Computed values

rev-vdW-DF2 run on reaction Rh(acac)(cod)* → Rh(cod)* + acac* on Rh(211), acac: acetylacetonate, cod: 1,5-cyclooctadiene (remark: this method puts whole depositions too far uphill) finished: reaction energy (each species adsorbed separately) = -0.76 eV
RPBE//rev-vdW-DF2 run on decomposition of adsorbed W(CH3)(CH) to adsorbed W(CH) and adsorbed CH3 on the W(110) surface (remark: this method puts whole depositions too far uphill) finished: reaction energy (each species adsorbed separately) = 0.23 eV
r2SCAN meta-GGA run on amorphous In-Ga oxide (In:Ga = 1:5), Ga atom (bonded to 4 O; 3.86 Å from the defect) at an O vacancy with one H 2.9 Å away (charge -1; as H on metal; the missing O was bonded to 4 Ga; the metals nearest to the vacant site are Ga at 1.4 Å, Ga at 1.5 Å, Ga at 2.4 Å, Ga at 3.5 Å and Ga at 3.8 Å) (remark: not checked against measurements; a learned potential made the glass; metals trap two of the electrons, and in HSE06 such forms are almost never as stable as charge +1; without the cell's charged background, about 0.2 eV higher per unit of positive charge; with the core hole its sign may differ) finished: initial-state Ga 1s binding-energy shift (relative to its element's mean in the defect-free film) = -0.17 eV, initial-state Ga 1s binding-energy shift (relative to the same atom without the defect) = -0.06 eV
LDA on r2SCAN+rVV10 geometries run on shorted capacitor of wurtzite Al0.67Sc0.33N (0001) between a platinum (111) bottom electrode and a palladium (111) top electrode, 8 cation planes thick, ordered alloy with zigzag chains of the rarer cation, fcc Pt and fcc Pd strained to fit the film, abrupt single-domain model (remark: not checked against measurements; such voltages were far off in lab checks, mostly with the wrong sign) finished: built-in voltage (top electron barrier minus bottom, at zero displacement field) = -0.03 V
r2SCAN meta-GGA run on hexagonal palladium silicide (P-62m), chromium diffusing by the vacancy mechanism, substitutional on the Pd site, paired with a Pd vacancy, chemical potentials limited by the elemental phases or spontaneous vacancy formation, competing compounds neglected (remark: this method missed its lab check; diffusion in real samples may be far faster) finished: activation energy of diffusion with equilibrium vacancies (Pd-rich) = 2.62 eV, activation energy of diffusion with equilibrium vacancies (Si-rich) = 1.59 eV
r2SCAN meta-GGA run on Al7BN8 (Cm), Fe on B's site, an ordered alloy (remark: this charge state isn't settled) finished: distance from the Fe atom to its nearest neighbour, N (charge -2) = 2.12 Å, displacement of the Fe atom from the lattice site (charge -2) = 0.12 Å
r2SCAN+rVV10 run on a shorted capacitor of polar (Pca21) Hf0.5Zr0.5O2 (111) between Rh(111) electrodes, 6 cation planes thick, ordered alloy, fcc Rh strained to fit the film, abrupt single-domain model, polarization counted from cubic fluorite, with 1/2 H added for each outermost cation at its top interface, polarized toward the top interface, planes counted from the interface that the polarization points away from (remark: not checked against measurements) finished: mean cation Bader charge in cation plane 1 = 2.59 e, mean cation Bader charge in cation plane 2 = 2.67 e, mean cation Bader charge in cation plane 3 = 2.67 e, mean cation Bader charge in cation plane 4 = 2.67 e, mean cation Bader charge in cation plane 5 = 2.67 e, mean cation Bader charge in cation plane 6 = 2.55 e
HSE06-D3(BJ)//r2SCAN+rVV10 run on β2(2×4) reconstruction of otherwise bare GaAs(001), reaction SiH3* → SiH2* + H* (decomposition of an adsorbed fragment; the group's H moves to a surface As atom that is three or more bonds from its site, and its Si atom bonds to a surface Ga atom that is two bonds from its site) at a threefold atom at the trench's edge and the dimer atom that it bears (Ga-SiH3 and As-H), periodic surface cell, 2.55 nm² (remark: not checked against measurements) finished: reaction energy = 0.87 eV
r2SCAN meta-GGA run on rutile GeO2 (P42/mnm) with F on 1.04% of the O sites (7.5×10²⁰ cm⁻³), periodic array of neutral dopants, at the undoped r2SCAN lattice, no spin-orbit coupling (remark: the same calculation in HSE06 missed its lab check) finished: optical effective mass along c (undoped host with as many electrons in rigid bands) = 0.357 m_e, optical effective mass perpendicular to c (undoped host with as many electrons in rigid bands) = 0.447 m_e
PBEsol ΔSCF on r2SCAN+rVV10 geometries run on bare θ-TaN(0001), ending in Ta, surface Ta atom (bonded to H and 3 N; level with the adsorbate-free surface's top heavy atom; one of 2 alike) beside reacted hexafluoroacetylacetone (enol) (split into C5HF6O2 (on Ta) and H (on Ta)), at a coverage of 1.12/nm² (remark: its lab check passed, but had no case like this; the surface is metastable, as it has a lower form; its calibration, in a metal, may not carry over; other products may be lower) finished: core-level Ta 4f7/2 binding energy (from the Fermi level, calibrated to one measured line) = 22.73 eV
LDA on r2SCAN+rVV10 geometries run on Pmn21-HfO2 (polar orthorhombic) as a freestanding (101) slab 6 cation layers thick, (hkl) on the 3.4 × 5.1 × 3.8 Å cell, H2O coverage of 2 per 26 Å² in-plane cell on each side, faces designated by the polarization before relaxation (remark: not checked against measurements; the film left that phase as it relaxed, and what it became depends on the search; sensitive to the arrangement of H) finished: vacuum level at the polarization's positive face minus that at its negative face = 0.09 eV
r2SCAN meta-GGA run on amorphous InGaZnO4 quenched at 270 K/ps, Ga atom (bonded to 5 O; 3.44 Å from the defect) at an O vacancy with one H 2.3 Å away (charge -1; as H on metal; the missing O was bonded to 2 In and 2 Zn; the metals nearest to the vacant site are Zn at 1.6 Å, In at 1.8 Å, Zn at 1.9 Å, In at 2.3 Å and Ga at 3.4 Å) (remark: not checked against measurements; a learned potential made the glass; it may ionize in a larger cell; metals trap two of the electrons, and in HSE06 such forms are almost never as stable as charge +1; without the cell's charged background, about 0.2 eV higher per unit of positive charge; with the core hole its sign may differ) finished: initial-state Ga 1s binding-energy shift (relative to its element's mean in the defect-free film) = -0.22 eV, initial-state Ga 1s binding-energy shift (relative to the same atom without the defect) = 0.05 eV